Computed values

AgLi2O4V (Pmn2_1, orthorhombic) by PBE+U -> largest on-site spin moment 0.000 μB
CrNi2Ta2V (Amm2, orthorhombic) by DFT (PBE) -> largest on-site spin moment 0.000 μB
Cu2FeSe4Ti (I-42m, tetragonal) by r²SCAN+rVV10 -> largest on-site spin moment 3.294 μB
MnCr2O4 (Fd-3m) by DFT (PBEsol) (remark: not the ground state) -> largest on-site spin moment 3.837 μB